## Pb4Sn2Se4TeS [Amm2]
DFT-r2SCAN results
remark: doubtful: it includes the strain energy of another functional's geometry
formation enthalpy: -0.5 eV atom⁻¹

## sodium cobalt oxide (NaCoO2) [Pmmn]
optB86b-vdW+U results
net spin moment: 1.0 Bohr magnetons per atom

## GeBi2As2I2 [R-3m]
DFT (LDA) results
remark: doubtful: the gap is so narrow that the bands may be crossed or inverted
computed band gap: 0.1 eV

## Ga2ZnPt [P-3m1]
DFT-PBE results
remark: without LO-TO splitting
highest Γ-point phonon frequency: 229 cm⁻¹